Computed values

* polar orthorhombic (Pca21) HfO2 with In on 6.25% of the cation sites and compensating vacancies on 1.56% of the O sites, (001) film, biaxial strain ε = +2%, one Hf30In2O63 quasirandom cell, lowest-lying unconstrained +P to −P path found, 32 f.u.: r2SCAN+rVV10 (remark: not checked against measurements; the path passes a structure below both polar states; its saddle is one of uniform reversal) switching barrier E_b 22.7 meV per formula unit
* beta-silicon nitride [P63/m], bismuth atom occupying a silicon lattice site (Bi_Si), orientationally averaged, 1×10²⁰ cm⁻³ defects in the -1 charge state, Bi displaced on relaxation into an interstitial–vacancy-like pair, without phonon–carrier scattering: r2SCAN + T-matrix and Boltzmann transport (remark: this method missed its lab check on dopants that give free carriers; the defect's scattering is probably a little low; this method makes the pure crystal's conductivity far too high) k_L (T = 200 K) 60.8 W/mK, k_L (T = 400 K) 44.0 W/mK, k_L (T = 600 K) 35.0 W/mK
* SiGe etching by aqueous OH⁻ plus N(CH3)4⁺ (cluster GeH(OH)2-SiH3, Ge-Si bond broken), reactants plus 3 explicit H2O, preformed etchant complex conc. 1 M, associative mechanism: LC-ωPBE-D3(BJ)/SMD//B3LYP-D4 (remark: this method missed its lab check) relative Gibbs energy of the pre-reactive complex (25 °C, separated reactants as zero) 3.8 kJ mol⁻¹, ΔG_TS1 vs. isolated reactants (Ge–O bond making plus 2 H transfers, T = 25 °C) 34.3 kJ mol⁻¹, ΔG of the first intermediate (adduct) vs. separated reactants at 25 °C 15.1 kJ mol⁻¹, free energy of the second transition state (Ge–Si bond breaking) relative to the isolated reactants at 25 °C 87.9 kJ mol⁻¹, G_rel of intermediate 2 after bond scission and attachment of a new group to the center (25 °C, reference: separated reactants) 83.6 kJ mol⁻¹, TS3 free energy referenced to the free reactants (H transfer, 25 °C) 82.9 kJ mol⁻¹
* a-InZnO (In:Zn = 1:2), O atom (neighbours Zn at 1.99 Å (which has 4 O), Zn at 2.09 Å (4 O), In at 2.10 Å (5 O), In at 2.25 Å (6 O); 1.68 Å from the defect) at an O vacancy (charge +2; the missing O was bonded to 2 In and 2 Zn; nearest metals Zn at 1.9 Å, In at 1.9 Å, Zn at 2.0 Å, In at 2.5 Å and Zn at 3.0 Å): r2SCAN with half a core hole (remark: such values missed their lab check; a learned potential made the glass) O K-edge XAS onset shift vs. the same atom in the defect-free structure -0.73 eV, O K-edge NEXAFS centroid shift referenced to the same atom without the defect -0.31 eV
* amorphous In-Ga oxide (In:Ga = 1:2), In atom (bonded to 5 O; 3.19 Å from the defect) at an O vacancy holding one H (charge -1; as H on metal; the missing O was bonded to 3 Ga; nearest metals Ga at 1.6 Å, Ga at 2.1 Å, Ga at 2.9 Å, In at 3.1 Å and In at 3.4 Å): LAK on r2SCAN geometries (remark: such values missed their lab check, which had only other elements; a learned potential made the glass; metals trap two of the electrons, and in HSE06 such forms are almost never as stable as charge +1; includes a lasting rearrangement of the glass) nuclear quadrupole interaction constant C_Q(¹¹⁵In) 277 MHz
* CuAu-I ordered InGaAs2 [P-4m2], Ag on Ga's site, In and Ga in alternate (001) planes (the real alloy is mostly random), charge 0, atom: As with 1 Ga at 2.42 Å, 1 Ag at 2.56 Å and 2 In at 2.61 Å, 2.6 Å from the defect: HSE06 ΔSCF on r2SCAN geometries (remark: such values missed their lab check; the ground state's spin is unsure; one k-point can split like atoms by about 0.3 eV; less sure, as charge may have moved towards the hole) As 3d binding energy shift with respect to the pristine bulk -0.45 eV
* the reaction CCHCC* → CCHC* + C* on Si-terminated HfSi(210) (axes b < c < a): harmonic transition-state theory on optB88-vdW//rev-vdW-DF2 (remark: the same calculation in rev-vdW-DF2 missed its lab check on barriers) log10 k_fwd (s⁻¹) at 200 °C 0.1, log10 k_fwd (s⁻¹) at 300 °C 2.4, log10 k_fwd (s⁻¹) at 400 °C 4.0
* Nb_5 cluster on the clean Ti-terminated TiN(111) surface, most stable flat-lying geometry: PBEsol (remark: includes a change of the slab's own moment; the slab's magnetism may be an artefact) minimum Nb–Nb distance within the cluster 2.43 Å, nearest-neighbor distance to a surface Ti atom 2.61 Å, Σq_Bader over the cluster atoms -1.86 e, net spin magnetisation of the cluster by Hirshfeld partitioning 0.0 μ_B, adhesion energy from a single-point free-cluster reference at the supported geometry (positive if bound) 15.98 eV
* m-zirconia, fluorine–silicon complex (F_O–Si_Zr), charge 0, spin 1/2, on the O site with 4 Zr at a mean 2.21 Å, about C1 symmetry, nucleus: O with 3 Zr at 2.07 to 2.15 Å, 2.85 Å from the atom with the most spin: r2SCAN on HSE06 geometries (remark: this charge is never the stable one) ¹⁷O nuclear quadrupole coupling e²Qq/h -1.04 MHz, spin density integrated over the atom's Voronoi cell 0.033 electrons
* Rh in place of one Si atom 4.1 Å below the Si-terminated NbSi2(10-12) surface: r2SCAN+rVV10 on rescaled rev-vdW-DF2 geometries (remark: the same calculation in rev-vdW-DF2 missed its lab check on pure metals) ΔE_sub (Rh from Rh(s), Si to Si(s)) 1.49 eV
* Si0.5Ge0.5(100) with Si–OH and Ge–H on every dimer, alternating sides along the dimer row, Si atom (in C3H9Si; bonded to 3 C, and to O of the surface) of reacted SiHMe3 (split into C3H10OSi (with OH from the slab, with no bond to the surface) and H (on Si)), surface coverage 0.82 nm⁻²: r2SCAN ΔSCF on r2SCAN+rVV10 geometries (remark: not checked against measurements; one random arrangement of the alloy; other products may be lower) core-level Si 2p3/2 binding-energy shift (relative to Si bonded to H and 3 C in gaseous SiHMe3) -0.82 eV, initial-state part of the Si 2p3/2 shift (relative to Si bonded to H and 3 C in gaseous SiHMe3) 0.36 eV, final-state (screening) part of the Si 2p3/2 shift (relative to Si bonded to H and 3 C in gaseous SiHMe3) -1.18 eV
* diamond (carbon), substitutional bromine impurity (Br_C), in the q = +1 charge state: r2SCAN + T-matrix (remark: not checked against measurements) f_res,min from the phonon scattering phase shifts, sharp or broad resonance 7.6 THz
* F-terminated m-HfO2(-111) (18.3 F nm⁻²), reaction Hf(NH2)3* + F* + NH3(g) → Hf(NH2)4* + HF(g) at a top Hf atom (originally bonded to 6 F; already out on the surface, 6.3 Å from its lattice site), with surface reconstruction, 1.31 nm² surface cell: ωB97M-V//r2SCAN+rVV10 (remark: not checked against measurements; the surface has many rebuilt forms, and lower ones may exist; the surface is metastable, as it has a lower form) reaction energy of the ligand uptake step 1.00 eV
* Si–N bond scission in aqueous SiF3-NHSi(CH3)3, a molecular model of SiCN, by H2O with the aid of H3PO4, plus 3 explicit H2O, etchant conc. 1 M, proceeding associatively: ωB97M-V/C-PCM//B3LYP-D4 (remark: this method missed its lab check) free energy of adduct intermediate IM3 with respect to the isolated reactants at 25 °C -34.0 kJ mol⁻¹, free energy of the fourth TS referenced to the isolated reactants, Si-O breaking, 2 H transferred, T = 25 °C 33.1 kJ mol⁻¹, G(INT4, adduct) − G(separated reactants) at 25 °C 1.5 kJ mol⁻¹, G_rel of the 5th TS (Si-N bond scission, T = 25 °C, referenced to separated reactants) 17.1 kJ mol⁻¹, ΔG_PC relative to isolated reactants (T = 25 °C) -51.6 kJ mol⁻¹
* Si–O bond-breaking reaction of the OH⁻ anion with the titanium silicate cluster Si(OH)3-OTi(OH)3 in water, plus 3 explicit H2O, etchant conc. 1 M, proceeding associatively: ωB97M-V/SMD//B3LYP-D4 (remark: this method missed its lab check; includes the metal's uptake of water; the metal may hold too few waters; forms with a further bridge, which can be much lower, were left out) activation free energy ΔG‡ from the isolated reactants to TS1 at 25 °C (H transfer with formation of the Si-O bond) 3.8 kJ mol⁻¹
* Si(100)-(2×1), with one F on each dimer atom, C atom (in C4H10Al; bonded to 3 H and C; one of 2 alike) of reacted AlEt3 (split into C4H10AlF (with F from the slab, on F) and C2H5 (on Si)), coverage 0.85 per nm²: PBEsol ΔSCF on r2SCAN+rVV10 geometries (remark: not checked against measurements; other products may be lower) C 1s binding energy shift relative to C bonded to 3 H and C in gas-phase AlEt3 -0.30 eV
* rhombohedral platinum cobalt oxide [R-3m], delafossite structure, in shear on (0001) along [01-10], other stresses relaxed: r2SCAN strain energy at 21% shear strain 127.7 meV per atom, strain energy at 24.5% shear strain 177.1 meV per atom, strain energy at 28% shear strain 235.6 meV per atom, strain energy at 31.5% shear strain 303.4 meV per atom, strain energy at 35% shear strain 379.6 meV per atom, strain energy at 36.8% shear strain 419.3 meV per atom
* polar Pca2₁ Hf0.5Zr0.5O2 with cation-site fractions of 3.12% Si and 3.12% Ce, fully relaxed Hf15Zr15SiCeO64 supercell, one special quasi-random structure: PBEsol (remark: not checked against measurements) Hill-averaged bulk modulus 208 GPa, shear modulus (Voigt–Reuss–Hill average) 102 GPa
* O-deficient site (V_O) with added F close to the a-La2O3/a-SiO2 interface, a-La2O3 side of interface 1, d = 3.1 Å: HISS (remark: one site in one model; a lower structure may be missing; not checked against measurements) energy released on binding a free F atom, with the Fermi level at the valence-band maximum of amorphous La2O3 2.87 eV, energy released on binding a free F atom, with the Fermi level at mid-gap of amorphous La2O3 5.55 eV
* borophosphosilicate glass (BPSG) with 3 B and 2 P atoms per 14 Si atoms (Si28B6P4O75 cell), reaction Si-O + HBr → Si-Br + H-O of one molecule with one Si-O bond, at one 1.62 Å bond selected for a low transition-state energy, attacked Si coordinated by 4 O, leaving O by 1 B and 1 Si, Si–O–B angle 123°: r2SCAN+rVV10 (remark: the glass is a bond-switching model; rough, as the saddle's unstable mode wasn't resolved; a higher saddle may lie on the way) ZPE correction to the barrier measured from the separated reactants (free gas and empty glass) 0.14 eV
* tetragonal iridium oxide [P42/mnm], interstitial argon atom (Ar_i), Ar partial pressure 1 bar, compound phases not considered: r2SCAN+rVV10 on rescaled r2SCAN geometries (remark: not checked against measurements) log10 of the argon solubility (atoms per host atom) at 100 °C -128.3, log10 of the argon solubility (atoms per host atom) at 400 °C -74.4, log10 of the argon solubility (atoms per host atom) at 800 °C -49.4
* rutile SnO₂ [#136], Re on the Sn site, total magnetic moment 1 μB for q = +2 and 2 μB for q = +1: DD-r2SCAN + one-dimensional multiphonon theory with HSE06 coupling (remark: other routes probably dominate; such values missed their lab check badly, and real capture can be far faster) direct nonradiative multiphonon electron capture cross section at T = 300 K, initial charge state +2 6.7e-22 cm²
* amorphous In-Ga-Zn-O (In:Ga:Zn = 3:2:1), O atom (bonded to 2 In and 2 Ga; 3.90 Å from the defect) at an O vacancy (charge 0; the missing O was bonded to 3 In; nearest metals In at 1.9 Å, In at 1.9 Å, In at 2.5 Å, In at 3.0 Å and Ga at 3.4 Å): HSE06 on r2SCAN geometries (remark: such values missed their lab check; a learned potential made the glass) electric quadrupole coupling constant C_Q of the O-17 nucleus 2.57 MHz
* ruthenium [P63/mmc], ordered alloy formed by replacing 1 out of every 16 Ru atoms with Pd, Ru15Pd (P-6m2), uncharged cell, stretched in the [0001] direction with all other strains free to relax: r2SCAN (remark: run without spin, though a magnetic state lies lower at the highest stress) true tensile stress at 12.5% strain 35.7 GPa, true tensile stress at 15% strain 35.3 GPa, true tensile stress at 17.5% strain 34.6 GPa
* the aqueous cleavage of the Si-H bond of SiH-H on an edge of a ten-atom cage cut from silicon and capped with H, as on a (100) face (a cluster model of silicon) by HF2⁻, 3 further explicit waters, etchant at 1 mol/L, associative path: LC-ωPBE-D3(BJ)/SMD//B3LYP-D4 (remark: this method missed its lab check) ΔG_TS1 vs. isolated reactants (Si–F bond making plus 2 H transfers, T = 25 °C) 76.6 kJ mol⁻¹
* orthorhombic hafnium oxide [Pca21], strontium atom occupying a hafnium lattice site (Sr_Hf), q = -1, S = 1/2, approximately C1 symmetry: DD-PBE0 on HSE06 geometries (remark: this charge is never the stable one; the electron may be partly the host's own) total hafnium spin population -0.02 electrons, total oxygen spin population 1.00 electrons, total strontium spin population 0.02 electrons
* H-terminated Ge(111), reaction GaCl3(g) + H* → GaCl2* + HCl(g) (exchange with a surface group; the two bonds swap partners) at a surface Ge atom, A = 1.25 nm² per surface cell: transition-state theory on rev-vdW-DF2//r2SCAN+rVV10 (remark: not checked against measurements) log10 of the reaction rate per free site in s⁻¹ from the gas at 1 Torr and 300 °C -2.3, log10 of the reaction rate per free site in s⁻¹ from the gas at 1 Torr and 400 °C -1.6, log10 of the reaction rate per free site in s⁻¹ from the gas at 1 Torr and 500 °C -1.0, common logarithm of the rate constant in s⁻¹ for the adsorbed reactant to cross the barrier at 300 °C 3.5, common logarithm of the rate constant in s⁻¹ for the adsorbed reactant to cross the barrier at 400 °C 4.9, common logarithm of the rate constant in s⁻¹ for the adsorbed reactant to cross the barrier at 500 °C 6.0
* ruthenium interstitial in amorphous Y2Si2O7, net charge +2, mean of the cells: DD-PBE0 on r2SCAN geometries (remark: not checked against measurements; a learned potential made the glass; a lower path may be missing) effective migration barrier over 10 Å, measured from the lowest site 2.89 eV
* adsorbate-free rutile-type TiO2(110), ordered monolayer of the sulfonic acid C4H10O3S (R-SO3H → RSO3* + H*, R = butyl, H* on a surface anion), surface density 5.23 molecules per nm², 2 in each cell: r2SCAN+rVV10 on rev-vdW-DF2 geometries (remark: not checked against measurements; sensitive to the slab's thickness; not every molecule is bonded to the surface; protons moved, so the layer isn't quite the equation's product) SAM formation energy per molecule vs the unfunctionalized surface and gas-phase precursor (negative if exothermic) -1.92 eV
* unfunctionalized RuO2(110), ordered monolayer of the carboxylic acid C5H10O2 (R-COOH → RCOO* + H*, R = butyl, H* on a surface anion): rev-vdW-DF2 (remark: this kind of calculation missed its lab check; r2SCAN+rVV10's magnetism here may be an artefact; at one density or more, not every molecule is bonded to the surface; at one density or more, protons moved, so the layer isn't quite the equation's product; at one density or more, without spin, though the layer may be magnetic) most favourable monolayer density in terms of energy per molecule (of 2.55, 3.4 and 5.1) 2.55 molecules/nm²
* one Nb atom filling a single W vacancy 1.2 Å beneath the Si-terminated (112) facet of tetragonal-phase WSi2: BEEF-vdW on rescaled rev-vdW-DF2 geometries (remark: the same calculation in rev-vdW-DF2 missed its lab check on pure metals) ΔE_sub (Nb from Nb(s), W to W(s)) -0.53 eV, energy change on moving the impurity to this site from an equivalent site 5.1 Å below the surface -0.22 eV
* Cu(C4H2O4)(H2O)2⁻ (aq), T-shaped, singlet, ligand bound by 1 carboxyl O; ligand, in any protonation state: maleate: B3LYP-D4/C-PCM with no outer waters maximum harmonic vibrational wavenumber 3818 1/cm